With r2SCAN+DMFT at 600 K with a fixed double counting, paramagnetic, with an assumed rate for phonons, we obtain for Hf2MnAl3 (R-3m, No. 166) a DMFT-calculated specific electrical resistance at 600 K of 107 μΩ-cm.
With r2SCAN+DMFT at 600 K with a fixed double counting, paramagnetic, with an assumed rate for phonons, we obtain for VFeCo4Ga2 (R-3m, No. 166) a DMFT-calculated specific electrical resistance at 600 K of 179 μΩ-cm and a thermopower at 600 K from DMFT of -24.3 μV/K.
Calculations on Ta2MnFe3 (P6_3/mmc, No. 194) with r2SCAN+DMFT at 600 K with a fixed double counting, paramagnetic, with an assumed rate for phonons yield a DMFT-calculated specific electrical resistance at 600 K of 81 μΩ-cm and a thermopower at 600 K from DMFT of 0.5 μV/K.
Calculations on Mn2Co3Si (P63/mmc) (double counting: fixed, bands: r2scan, kelvin: 600) with r2SCAN+DMFT at 600 K with a fixed double counting, paramagnetic, with an assumed rate for phonons yield a DMFT-calculated specific electrical resistance at 600 K of 110 μΩ-cm and a Seebeck coefficient S of the paramagnetic phase at T = 600 K from DMFT of 4 μV/K.
Calculations on TiCoGe (P-62m) with r2SCAN+DMFT at 600 K with a fixed double counting, paramagnetic, with an assumed rate for phonons (remark: with mostly assumed scattering) yield a DMFT-calculated specific electrical resistance at 600 K of 115 μΩ-cm and a Seebeck coefficient S of the paramagnetic phase at T = 600 K from DMFT of 28 μV/K.
With r2SCAN+DMFT at 600 K with a fixed double counting, paramagnetic, with an assumed rate for phonons, we obtain for Zr6Co16Ge7 (Fm-3m, No. 225) (remark: with mostly assumed scattering) a DMFT-calculated specific electrical resistance at 600 K of 166 μΩ-cm and a Seebeck coefficient S of the paramagnetic phase at T = 600 K from DMFT of 11 μV/K.
With r2SCAN+DMFT at 600 K, paramagnetic, with an assumed rate for phonons, we obtain for MgRuO4 (P2_1/c, No. 14) (double counting: following, bands: r2scan, kelvin: 600) a DMFT-calculated specific electrical resistance at 600 K of 383 μΩ-cm and a thermopower at 600 K from DMFT of -9.7 μV/K.
Calculations on Fe5Co6Ge (Immm, No. 71) with r2SCAN+DMFT at 600 K with a fixed double counting, paramagnetic, with an assumed rate for phonons yield a DMFT-calculated specific electrical resistance at 600 K of 128.3 μΩ-cm and a Seebeck coefficient S of the paramagnetic phase at T = 600 K from DMFT of -15 μV/K.
Calculations on TbMoFe11 (Imm2, No. 44) with r2SCAN+DMFT at 600 K with a fixed double counting, paramagnetic, with an assumed rate for phonons yield a DMFT-calculated specific electrical resistance at 600 K of 89 μΩ-cm.
Calculations on La16Ni8O33 (I-4, No. 82) with r2SCAN+DMFT at 600 K, paramagnetic, with an assumed rate for phonons yield a DMFT-calculated specific electrical resistance at 600 K of 2541 μΩ-cm.
Calculations on Fe3Rh (P4/mmm, No. 123) with r2SCAN+DMFT at 600 K with a fixed double counting, paramagnetic, with an assumed rate for phonons yield a DMFT-calculated specific electrical resistance at 600 K of 74 μΩ-cm and a thermopower at 600 K from DMFT of 0.6 μV/K.
With PBEsol+DMFT at 600 K, paramagnetic, with an assumed rate for phonons, we obtain for Ca3BiMn4O12 (Pm, No. 6) (double counting: following, bands: pbesol, kelvin: 600) a DMFT-calculated specific electrical resistance at 600 K of 613 μΩ-cm and a thermopower at 600 K from DMFT of -31.8 μV/K.
With r2SCAN+DMFT at 600 K with a fixed double counting, paramagnetic, with an assumed rate for phonons, we obtain for Mn3As (Cmcm, No. 63) a DMFT-calculated specific electrical resistance at 600 K of 215 μΩ-cm and a thermopower at 600 K from DMFT of -6.4 μV/K.
Calculations on ErFe5Al7 (Imm2, No. 44) with r2SCAN+DMFT at 600 K with a fixed double counting, paramagnetic, with an assumed rate for phonons yield a DMFT-calculated specific electrical resistance at 600 K of 142 μΩ-cm and a thermopower at 600 K from DMFT of -4.8 μV/K.
With r2SCAN+DMFT at 600 K with a fixed double counting, paramagnetic, with an assumed rate for phonons, we obtain for Mn5Co6Si (Immm, No. 71) a DMFT-calculated specific electrical resistance at 600 K of 153 μΩ-cm and a Seebeck coefficient S of the paramagnetic phase at T = 600 K from DMFT of 20 μV/K.
Calculations on Mn5Ga2Si (Cmcm) (double counting: fixed, bands: r2scan, kelvin: 600) with r2SCAN+DMFT at 600 K with a fixed double counting, paramagnetic, with an assumed rate for phonons yield a DMFT-calculated specific electrical resistance at 600 K of 199 μΩ-cm and a thermopower at 600 K from DMFT of -6.6 μV/K.
With r2SCAN+DMFT at 600 K with a fixed double counting, paramagnetic, with an assumed rate for phonons, we obtain for V2Mn3Al (Cmmm, No. 65) (remark: with mostly assumed scattering) a DMFT-calculated specific electrical resistance at 600 K of 112 μΩ-cm.
Calculations on Mn3Fe (Immm, No. 71) (double counting: fixed, bands: r2scan, kelvin: 600) with r2SCAN+DMFT at 600 K with a fixed double counting, paramagnetic, with an assumed rate for phonons yield a DMFT-calculated specific electrical resistance at 600 K of 69 μΩ-cm and a thermopower at 600 K from DMFT of -0.5 μV/K.
With r2SCAN+DMFT at 600 K with a fixed double counting, paramagnetic, with an assumed rate for phonons, we obtain for B2 MnNi (Pm-3m) a DMFT-calculated specific electrical resistance at 600 K of 105 μΩ-cm.
Calculations on HfMn3 (I4mm, No. 107) (double counting: fixed, bands: r2scan, kelvin: 600) with r2SCAN+DMFT at 600 K with a fixed double counting, paramagnetic, with an assumed rate for phonons yield a DMFT-calculated specific electrical resistance at 600 K of 105 μΩ-cm and a thermopower at 600 K from DMFT of 8 μV/K.
Calculations on GdRuSb2 (P4/nmm, No. 129) with r2SCAN+DMFT at 600 K with a fixed double counting, paramagnetic, with an assumed rate for phonons (remark: with mostly assumed scattering) yield a DMFT-calculated specific electrical resistance at 600 K of 38 μΩ-cm and a thermopower at 600 K from DMFT of 3.5 μV/K.
With r2SCAN+DMFT at 600 K with a fixed double counting, paramagnetic, with an assumed rate for phonons, we obtain for Fe5Ni4 (I4/mmm) a DMFT-calculated specific electrical resistance at 600 K of 84 μΩ-cm.
With r2SCAN+DMFT at 600 K with a fixed double counting, paramagnetic, with an assumed rate for phonons, we obtain for WFe2 (P6_3/mmc, No. 194) a DMFT-calculated specific electrical resistance at 600 K of 59.4 μΩ-cm.
Calculations on MnNi5 (Cmmm, No. 65) with r2SCAN+DMFT at 600 K with a fixed double counting, paramagnetic, with an assumed rate for phonons yield a DMFT-calculated specific electrical resistance at 600 K of 48 μΩ-cm and a thermopower at 600 K from DMFT of 3.5 μV/K.